hydroxylated m-ZrO$_{2}$($\bar{1}$11) with 4.5 × 10¹⁴ bridging OH/cm², reaction O-H* + Ru(tmm)(CO)3 → O-Ru(CO)3(tmm·H)* (Ru(tmm)(CO)3 = tricarbonyl(trimethylenemethane)ruthenium) at a full inhibitor layer of butanethiol (bound by BuSH + OH* → C4H9S* + H2O; 3.0 per nm²), 1.33 nm² cell, gas at 10 Pa; transition-state theory on r2SCAN+rVV10 (remark: not checked against measurements; other bonds change too; the product can fall back, so it assumes a further step that takes 1 s; with estimated vibrations); lg(r$_{net}$ / s⁻¹) per site, competing pathways excluded, T = 150 °C: -12.7; lg(r$_{net}$ / s⁻¹) per site, competing pathways excluded, T = 250 °C: -12.9; lg(r$_{net}$ / s⁻¹) per site, competing pathways excluded, T = 350 °C: -13.0
free-standing HfO$_{2}$ slab (parent phase: monoclinic P21/c, orientation: (011), cation layers: 8), with 3 × (O added as a peroxide) on each face per 37 Å² cell; r2SCAN+rVV10 (remark: not checked against measurements); average Bader charge per cation in cation layer 7 from the higher-E$_{vac}$ surface: 2.63 e; average Bader charge per cation in cation layer 8 from the higher-E$_{vac}$ surface: 2.61 e
AlO* → Al* + O* on Mo(321); rev-vdW-DF2; d$_{TS}$(Al-O), breaking bond: 2.44 Å; magnitude of the imaginary vibrational wavenumber at the saddle point, slab kept rigid: 21 cm⁻¹; q$_{Bader}$(ads) at the TS: -0.56 e; E$_{ZPE}$(TS) − E$_{ZPE}$(IS): -0.02 eV
otherwise clean Si(001)-2×1, band of the antisymmetric Si-H stretch of SiH2 bonded to two Si (one mode per cell) at the reacting site before the step SiH2* → Si* + H2(g) (bridging the two atoms of one dimer (Si and Si)), 2.4 nm² cell; PBEsol; band position (harmonic approximation): 2151 cm⁻¹
4H-SiC (space group P63mc), B on Si's site next to interstitial F, in its lowest form at each charge; HSE06 (remark: not checked against measurements); formation energy relative to the unstrained crystal at -1.5% hydrostatic volume strain, defect charge 0: 85 meV; formation energy relative to the unstrained crystal at +1.5% hydrostatic volume strain, defect charge 0: -84 meV; E$_{form}$(ε$_{biax}$ = -2%) − E$_{form}$(ε$_{biax}$ = 0), (001) plane, q = 0: -346 meV; E$_{form}$(ε$_{biax}$ = +2%) − E$_{form}$(ε$_{biax}$ = 0), (001) plane, q = 0: 299 meV; strain-induced shift in formation energy for the lowest-energy defect orientation, uniaxial stress along [100], -1% strain, q = 0: -78 meV; strain-induced shift in formation energy for the lowest-energy defect orientation, uniaxial stress along [100], +1% strain, q = 0: 52 meV
a Si dangling bond (backed by two C and one N) near the interface of nitrided SiO2 on 4H-SiC(11-20), 0.6 Å into the 4H-SiC from interface 2, total charge 0, reaction: Si• + HF → Si-F + H; r2SCAN + transition-state theory with a kT/h prefactor (remark: one path at one site in one model; not checked against measurements); log10 of the forward rate constant (s⁻¹) from the ZPE-corrected barrier at 125 °C: 5.5; log10 of the forward rate constant (s⁻¹) from the ZPE-corrected barrier at 400 °C: 8.7; log10 k_−1 (k_−1 in s⁻¹, reverse step, ZPE-corrected) at 125 °C: -8.6; log10 k_−1 (k_−1 in s⁻¹, reverse step, ZPE-corrected) at 400 °C: 0.4
the reaction CNC(CH3)NC* + O* → CNC(CH2)NC* + OH* on Rh(111); r2SCAN+rVV10//rev-vdW-DF2 (remark: the same calculation in rev-vdW-DF2 missed its lab check; the slab's lower magnetic state isn't used); activation barrier from reactants adsorbed at infinite separation: 1.56 eV
amorphous InGaZnO$_{4}$ cooled from the melt at 270 K/ps, Zn atom (bonded to 3 O; to 4 O without the defect; 2.49 Å from the defect) at an O vacancy (charge 0; the missing O was bonded to 1 In, 1 Ga and 2 Zn; nearest metals Ga at 1.7 Å, In at 1.8 Å, Zn at 2.5 Å, Zn at 2.6 Å and Ga at 3.4 Å); HSE06 on r2SCAN geometries (remark: such values missed their lab check; a learned potential made the glass); electric quadrupole interaction constant C_Q(⁶⁷Zn): 48.4 MHz
gas-phase dipolar dissociation e⁻ + MoH(CO)$_{3}$ → MoH(CO)$_{2}$⁻ + CO⁺ + e⁻; PBE0-D3(BJ)//ωB97X-D3(BJ) (remark: not checked against measurements; a ground state's spin is unsure); thermochemical onset at 0 K: 14.01 eV
wet-etch step in which aqueous H$_{2}$O$_{2}$ breaks the Ge-O bond of the GeO$_{2}$ cluster model GeCl$_{2}$(OH)-OGeH$_{3}$ while keeping its own O-O bond, 3 further explicit waters, etchant at 1 mol/L, associative path; ωB97M-V/SMD//B3LYP-D4 (remark: this method missed its lab check; in ωB97M-V/SMD it lies below a neighboring minimum, so is no barrier from that side); G$_{rel}$ of the Ge–O bond-forming, H-transfer transition state TS1 (25 °C, zero at separated reactants): 34.4 kJ mol⁻¹; ΔG of TS2 vs. separated reactants (H transfer, 25 °C): 39.8 kJ mol⁻¹
aqueous cleavage of the Ge-Ge bond of GeH2(GeH3)-GeH3 (a cluster model of germanium) by HF with HCl, 3 further explicit waters, etchant at 1 mol/L, its parts already together, direct path with no adduct; r2SCAN-D4/SMD//B3LYP-D4 (remark: this method missed its lab check; the change with temperature is unreliable; ωB97M-V's barriers for Ge and SiGe are far above those from measured etch rates); log10 of the Eyring rate constant per bond (s⁻¹) at 80 °C and 1 M preassociated etchant: -11.1
Sb–Ba pair (neutral atoms, isolated), lowest electronic state found, classical scattering by the repulsive part of the potential, by centre-of-mass energy; scalar-relativistic ωB97M-V (remark: not checked against measurements); σ$_{m}$ at 100 eV: 6.35 Å²; σ$_{m}$ at 300 eV: 3.91 Å²; σ$_{m}$ at 1000 eV: 2.16 Å²; σ$_{m}$ at 3000 eV: 1.14 Å²
Sn(NMe2)4 adsorbed on bare α-quartz SiO2(0001), closed by siloxane bridges, coverage 0.70 per nm², intact; r2SCAN+rVV10 (remark: not checked against measurements); E$_{ads}$ (negative for stable adsorption): -0.70 eV
gaseous TaOCl3⁻, doublet, anion of: trichlorooxotantalum; ωB97X-D3(BJ); minimum Cl atomic spin population (Hirshfeld): 0.03; highest Hirshfeld atomic spin density on any Cl atom: 0.09
SiI2 adsorbed on Si-terminated Mo3Si(110); rev-vdW-DF2 (remark: some starts fell apart, so it may be short-lived); ΔE$_{ZPE}$ upon adsorption: 0.02 eV; q$_{Bader}$(ads): -0.41 e; adsorption-induced work function change at a coverage of one adsorbate per 1.35 nm²: 0.18 eV; harmonic ν$_{max}$ of the adsorbate: 290 cm⁻¹
deprotonation of C$_{6}$H$_{19}$N$_{4}$⁺ to C$_{6}$H$_{18}$N$_{4}$ and H⁺ in aqueous solution, ligand, in any protonation state: triethylenetetramine; DLPNO-CCSD(T)/CBS//B3LYP-D4 plus ωB97M-V/SMD solvation with no outer waters and a literature proton hydration energy (remark: the same calculation in ωB97M-V/SMD missed its lab check; the method's mean absolute error on like measurements is 3.2 log units); −log K$_{a}$ at 25 °C: 11.3
gas-phase dissociative electron attachment e⁻ + TiF2(NMe2) → TiF2 + NMe2⁻; r2SCAN-D4//ωB97X-D3(BJ) (remark: not checked against measurements); thermochemical onset at 0 K: 3.26 eV
β-silicon nitride, Pd substitutional on Si, net spin 2 μB at charge -2 and 1 μB at charge -3; HISS (remark: from an extrapolated curve; such barriers missed their lab check, and real ones can be far lower); classical thermal barrier for electron capture from the 1D configuration-coordinate model, starting charge state -2: 0.98 eV
sigma-5 (310)[001] symmetric tilt grain boundary in fcc Cu with W impurity, one solute atom per 0.81 nm²; RPBE (remark: only its sign in r2SCAN was checked against measurements); free-surface minus interface segregation energy per solute atom (Rice-Wang, negative = embrittling), with the most stable site on either fracture surface: 0.08 eV
reaction of adsorbed cyclo[CCH$_{2}$CH$_{2}$CHCHCH$_{2}$CH$_{2}$CH] with adsorbed O to adsorbed cyclo[CCH$_{2}$CH$_{2}$CHCCH$_{2}$CH$_{2}$CH] and OH on Ir(111); r2SCAN+rVV10//rev-vdW-DF2 (remark: the same calculation in rev-vdW-DF2 missed its lab check); activation barrier from reactants adsorbed at infinite separation: 1.37 eV
K–Cu pair (neutral atoms, isolated), lowest electronic state found, relative to the separate atoms; scalar-relativistic LDA (remark: not checked against measurements); V(r = 0.2 Å): 10298.9 eV; V(r = 0.25 Å): 6343.2 eV; V(r = 0.3 Å): 4071.7 eV; V(r = 0.35 Å): 2738.7 eV; V(r = 0.4 Å): 1929.3 eV; V(r = 0.45 Å): 1409.9 eV
wurtzite AlN alloyed with Sb at 16.7% of the cation sites, stress-free, one quasi-random Al40Sb8N48 cell; r²SCAN; longitudinal acoustic velocity along c (open circuit): 8.92 km/s
cubic gallium arsenide, vacant Ga site, net spin 2 μB at charge -1 and 1 μB at charge -2; DD-r2SCAN (remark: from an extrapolated curve; such values missed their lab check); reorganization energy in charge state -1, from the optimized geometry of charge state -2: 0.12 eV; Huang–Rhys factor S for relaxation in charge state -1 from the geometry of charge state -2: 12
AlF adsorbed on Al-terminated γ-TiAl(110), 1.37 nm² cell; r2SCAN+rVV10//rev-vdW-DF2 (remark: not checked against measurements; at best metastable in rev-vdW-DF2; lies above a mixture of thinner and denser layers in rev-vdW-DF2; the slab's lower magnetic state isn't used); mean energy of adsorption per adsorbed species at 11.0 nm⁻² (more negative = stronger binding, zero = unbound): -2.45 eV